Compound & Space group & Case & Method & Remark & Result \\
\hline
CoSi2 & Fm-3m & free-standing 1.24 nm thick (100) film, 9 atomic layers, both faces Si-terminated, with 7.1 Cl atoms/nm² adsorbed in an ordered layer on the top face, 300 K, current along [011], by projection on atomic spheres & DFT-r2SCAN & - & relative contribution of atomic layer 6 from the top (cobalt) to the ballistic conductance 15.1 %; relative contribution of atomic layer 7 from the top (silicon) to the ballistic conductance 4.0 %; relative contribution of atomic layer 8 from the top (cobalt) to the ballistic conductance 20.7 %; relative contribution of atomic layer 9 from the top (silicon) to the ballistic conductance 10.5 % \\
RhSi & P213, no. 198 & - & RPBE on rescaled r2SCAN geometries & not checked against measurements & ballistic conductance per cross-sectional area of the bulk crystal for [111] transport at 300 K 0.105 ×10¹⁵ S/m² \\
wurtzite Al0.75Sc0.25N alloyed with B at 8.33% of the cation sites & - & σ = 0, single SQS configuration, Al32Sc12B4N48 & r2SCAN+rVV10 & this method missed its lab check & kt^2 16.1 % \\
low-density a-InGaZnO4 model with ρ = 4.75 g·cm⁻³ & - & O atom (bonded to 1 In, 1 Ga and 1 Zn at 1.85 to 2.06 Å), quenched sample no. 2, free of defects & LAK on r2SCAN geometries & such values missed their lab check; a learned potential made the glass & ¹⁷O NMR quadrupolar coupling parameter C_Q 4.07 MHz \\
interstitial H in amorphous Ga-Zn-O with an Ga/Zn atomic ratio of 1/1 & - & 162-atom supercell, sample 7 & r2SCAN + transition-state theory & a learned potential made the glass; the activation energy is too high, to judge by measurements & lg(D / cm² s⁻¹) at 100 °C, Fermi level at EC, with trapping at charge -1 -18.6; lg(D / cm² s⁻¹) at 200 °C, Fermi level at EC, with trapping at charge -1 -15.0; lg(D / cm² s⁻¹) at 300 °C, Fermi level at EC, with trapping at charge -1 -12.6; lg(D / cm² s⁻¹) at 400 °C, Fermi level at EC, with trapping at charge -1 -11.0 \\
isolated neutral Ne–Pt atom pair & - & pair energy minus the sum of the isolated-atom energies, lowest state found & scalar-relativistic r2SCAN & not checked against measurements; lacks spin-orbit coupling, which matters here & pair potential V(r) at r = 0.9 Å 138.5 eV; pair potential V(r) at r = 1 Å 86.30 eV; pair potential V(r) at r = 1.1 Å 53.36 eV; pair potential V(r) at r = 1.2 Å 32.66 eV; pair potential V(r) at r = 1.3 Å 19.83 eV; pair potential V(r) at r = 1.4 Å 12.01 eV \\
SiI3OCH3 on the Si-terminated (10-12) surface of NbSi2 & - & - & detailed balance with unit sticking on r2SCAN+rVV10//rev-vdW-DF2 & the same calculation in rev-vdW-DF2 missed its lab check on binding energies & log10 of the desorption rate constant in s⁻¹ at 200 °C 10.1; log10 of the desorption rate constant in s⁻¹ at 300 °C 11.5; log10 of the desorption rate constant in s⁻¹ at 400 °C 12.4 \\
amorphous Si3N4, surface groups: 4.3 NH2/nm² + 4.3 NH/nm² & - & reaction [C2H3O2]* + RuCp2 → C5H5* + [C2H3O2]Ru(C5H5) (RuCp2 = bis(cyclopentadienyl)ruthenium) at a full inhibitor layer of acetic acid (bound by AcOH + NH2* → C2H3O2* + NH3; 4.3 per nm²), less one molecule per cell,, 1.16 nm² surface unit cell, gas-phase pressure of 10 Pa & transition-state theory on HSE06-D3(BJ)//r2SCAN+rVV10 & not checked against measurements; from a constrained structure, not a true saddle; its edge-sharing tetrahedra may be unusually reactive; one patch of a glass that a learned potential made; the final products' energy is unknown; the slab has a lower form; with estimated vibrations & log10 of the site-normalized net reaction rate in s⁻¹ at 150 °C, with competing channels neglected -50.8; log10 of the site-normalized net reaction rate in s⁻¹ at 250 °C, with competing channels neglected -41.2; log10 of the site-normalized net reaction rate in s⁻¹ at 350 °C, with competing channels neglected -34.7 \\
the gas-phase reaction HfCl3(OtBu) → HfCl2(OtBu) + Cl & - & - & PBE0-D3(BJ) & not checked against measurements & DH_298 (bond dissociation enthalpy) 507.4 kJ mol⁻¹; reaction entropy at 298 K and 1 bar 148 J/(mol K) \\
amorphous In-Ga-Zn-O (In:Ga:Zn = 1:1:4) & - & Zn atom (bonded to 4 O; 2.90 Å from the defect) at an O vacancy holding one H (charge -1; as H on metal; the missing O was bonded to 4 Zn; nearest metals Zn at 1.1 Å, Zn at 1.6 Å, Zn at 2.2 Å, Zn at 3.2 Å and Zn at 3.3 Å) & DFT-r2SCAN & not checked against measurements; a learned potential made the glass; metals trap two of the electrons, and in HSE06 such forms are almost never as stable as charge +1; includes a lasting rearrangement of the glass; without the cell's charged background, about 0.2 eV higher per unit of positive charge; with the core hole its sign may differ & initial-state Zn 1s core-level binding energy shift relative to the Zn average in the defect-free film 0.10 eV; defect-induced initial-state shift in the Zn 1s binding energy of the same atom -0.17 eV \\
reaction Pt(MeCp)(CH3)* → Pt(MeCp)* + CH3* on Si-terminated PtSi(011) (axes b < a < c) & - & - & r2SCAN+rVV10//rev-vdW-DF2 & the same calculation in rev-vdW-DF2 missed its lab check & activation energy from the adsorbed reactant 0.14 eV \\
cyclo[CH(CH2CH3)CH2CH2CH2CH2] adsorbed on Ru(0001) & - & - & detailed balance with unit sticking on rev-vdW-DF2 & this method missed its lab check on binding energies & log10 of the desorption rate constant in s⁻¹ at 200 °C 7.7; log10 of the desorption rate constant in s⁻¹ at 300 °C 9.3; log10 of the desorption rate constant in s⁻¹ at 400 °C 10.4 \\